DFT results

We ran DFT (r2SCAN) on Ag2ZnSiSe4 in Pc (remark: doubtful) and found that its directionally averaged hole effective mass (harmonic mean) is 0.710 mₑ.
We ran DFT (r2SCAN) on Ca4ZnCuO6 in C2/m (remark: doubtful) and found that its directionally averaged hole effective mass (harmonic mean) is 2.006 mₑ.
When PtSiO3 in C2/m is calculated with rSCAN (remark: doubtful), the directionally averaged hole effective mass (harmonic mean) is 2.804 mₑ.
We ran DFT (PBEsol) on Ba3Lu4O9 in R-3 and found that its directionally averaged hole effective mass (harmonic mean) is 1.376 mₑ, its G_Hill is 56.91 GPa, its VRH-averaged elastic modulus E is 147.4 GPa, its elastic constant C11 is 207.8 GPa and its elastic constant C12 is 87.99 GPa.
When K2NaLiZn2Se4 in C222 is calculated with TASK (remark: doubtful), the directionally averaged hole effective mass (harmonic mean) is 1.021 mₑ.
We ran AM05 on Li4CuNCl2 in Immm (remark: doubtful) and found that its directionally averaged hole effective mass (harmonic mean) is 1.060 mₑ.
We ran vdW-DF3-opt2 on Ca2CdS3 in Immm (remark: doubtful) and found that its directionally averaged hole effective mass (harmonic mean) is 0.605 mₑ.
We ran DFT (PBEsol) on NaLaSnO4 in P4/nmm and found that its directionally averaged hole effective mass (harmonic mean) is 4.276 mₑ, its G_Hill is 35.69 GPa, its VRH-averaged elastic modulus E is 96.38 GPa, its elastic constant C11 is 167.4 GPa and its elastic constant C12 is 59.38 GPa.
When In2SeS in R3m is calculated with PBEsol+D3, the directionally averaged hole effective mass (harmonic mean) is 0.154 mₑ, the G_Hill is 19.24 GPa, the VRH-averaged elastic modulus E is 49.13 GPa, the elastic constant C11 is 74.40 GPa and the elastic constant C12 is 27.20 GPa.
When Na2HgSnCl6 in R3 is calculated with DFT (PBEsol), the directionally averaged hole effective mass (harmonic mean) is 1.141 mₑ, the G_Hill is 7.49 GPa, the VRH-averaged elastic modulus E is 20.61 GPa, the elastic constant C11 is 37.67 GPa and the elastic constant C12 is 23.12 GPa.
When LiPbIrH6 in F-43m is calculated with DFT-LDA (remark: doubtful), the directionally averaged hole effective mass (harmonic mean) is 1.635 mₑ.
We ran DFT (r2SCAN) on SrAs2Se3S in P1 and found that its directionally averaged hole effective mass (harmonic mean) is 1.399 mₑ, its maximum zone-centre phonon frequency ω_max of the modelled cell is 386.9 cm⁻¹ and its excess enthalpy over a mechanical mixture of P1 SrAs2S4 and P1 SrAs2Se4 is -10.86 meV atom⁻¹.
We ran DFT (r2SCAN) on Ca2TiGeO6 in Fm-3m (remark: doubtful) and found that its directionally averaged hole effective mass (harmonic mean) is 1.086 mₑ.
When Cs3ClBr2 in P-3m1 is calculated with DFT (r2SCAN) (remark: doubtful), the directionally averaged hole effective mass (harmonic mean) is 2.306 mₑ.
When Rb2TiF4Cl2 in C2/m is calculated with hybrid DFT (HSE06) (remark: doubtful), the directionally averaged hole effective mass (harmonic mean) is 5.433 mₑ.
When Mg2ThS4 in Cmmm is calculated with DFT (r2SCAN), the directionally averaged hole effective mass (harmonic mean) is 0.848 mₑ.
We ran HLE16 on K3Au2Br in P4/mmm and found that its directionally averaged hole effective mass (harmonic mean) is 0.386 mₑ.
When Mg3MoAs4 in Pmn2_1 is calculated with TASK (remark: doubtful), the directionally averaged hole effective mass (harmonic mean) is 0.707 mₑ.
When ScGa3InN5 in Imm2 is calculated with DFT (PBEsol), the directionally averaged hole effective mass (harmonic mean) is 0.503 mₑ and the maximum zone-centre phonon frequency ω_max of the modelled cell is 641.9 cm⁻¹.
We ran r²SCAN+D3(BJ) on MgZnSi2P4 in I-4 and found that its directionally averaged hole effective mass (harmonic mean) is 0.332 mₑ.
When InGa2Al2P3Sb2 in Cm is calculated with r²SCAN+D3(BJ), the directionally averaged hole effective mass (harmonic mean) is 0.289 mₑ and the excess enthalpy over a mechanical mixture of Imm2 Ga3Al2P3Sb2 and Imm2 In3Al2P3Sb2 is 12.74 meV atom⁻¹.
We ran r²SCAN+D3(BJ)-ATM on HgZn3SeTe3 in Pmm2 (remark: doubtful) and found that its directionally averaged hole effective mass (harmonic mean) is 0.456 mₑ.
When Ba3SrCl4Br4 in I4mm is calculated with DFT (r2SCAN) (remark: doubtful), the directionally averaged hole effective mass (harmonic mean) is 1.138 mₑ.
When ZrHgSe2 in R-3m is calculated with LAK, the directionally averaged hole effective mass (harmonic mean) is 0.341 mₑ.
When Gd3RbTl2S6 in C2/m is calculated with DFT (r2SCAN), the directionally averaged hole effective mass (harmonic mean) is 0.513 mₑ, the G_Hill is 27.60 GPa, the VRH-averaged elastic modulus E is 69.26 GPa, the maximum zone-centre phonon frequency ω_max of the modelled cell is 266.4 cm⁻¹, the maximum local spin moment is 7.000 μ_B and the excess enthalpy over a mechanical mixture of R-3m GdTlS2 and R-3m GdRbS2 is -2.514 meV atom⁻¹.
We ran hybrid DFT (HSE06) on Rb2KNaPt2C4 in Cm (remark: doubtful) and found that its directionally averaged hole effective mass (harmonic mean) is 0.523 mₑ.
When BeZnS2 in P-4m2 is calculated with DFT-LDA, the directionally averaged hole effective mass (harmonic mean) is 0.421 mₑ.
When MgZn6Se5Te2 in R3m is calculated with DFT (r2SCAN), the directionally averaged hole effective mass (harmonic mean) is 0.392 mₑ.
When NaBiSe2 in R3m is calculated with DFT (PBEsol), the directionally averaged hole effective mass (harmonic mean) is 0.725 mₑ, the G_Hill is 17.02 GPa, the VRH-averaged elastic modulus E is 44.37 GPa, the elastic constant C11 is 70.94 GPa and the elastic constant C12 is 25.01 GPa.
We ran r²SCAN+rVV10 on LiMgInO3 in Imm2 (remark: doubtful) and found that its directionally averaged hole effective mass (harmonic mean) is 1.159 mₑ.
We ran DFT (PBEsol) on Cd2Mg2SSe3 in P3m1 and found that its directionally averaged hole effective mass (harmonic mean) is 0.385 mₑ, its G_Hill is 15.27 GPa, its VRH-averaged elastic modulus E is 41.74 GPa, its elastic constant C11 is 74.12 GPa and its elastic constant C12 is 44.87 GPa.
We ran DFT (r2SCAN) on Cd2HgZnSe4 in Cm and found that its directionally averaged hole effective mass (harmonic mean) is 0.182 mₑ.